[r2SCAN] ZnO (space group P63mc) doped with 1.2×10²¹ cm⁻³ Ti (2.78% of the Zn sublattice), periodic dopants in charge state q = 0, undoped lattice parameters from r2SCAN, w/o SOC (remark: not checked against measurements): mean energy of the third-lowest Ti d level in the conduction band (above the valence band edge) = 4.00 eV, bottom of the third-lowest Ti d level in the conduction band (above the valence band edge) = 3.52 eV, top of the third-lowest Ti d level in the conduction band (above the valence band edge) = 4.47 eV, filling of the third-lowest Ti d level in the conduction band = 0.0 %, share on Ti of the third-lowest Ti d level in the conduction band = 58 %